DFT results

In2Sb4S8ClF (Cm) was studied in SOGGA11, where its hole mass (harmonic mean over directions) equals 1.119 m_e.

A freestanding sheet of LiH₂N (C2/c) (N = 3 layers) was studied in MVS, where its hole mass (harmonic mean over directions) equals 1.016 m_e.

Ca₄K₄AsP₃ (I4mm) was studied in DFT-r2SCAN (remark: doubtful), where its hole mass (harmonic mean over directions) equals 1.469 m_e.

Within DFT-r2SCAN, Pb₅SSe₃Te (I4mm) is found to have a hole mass (harmonic mean over directions) of 0.277 m_e.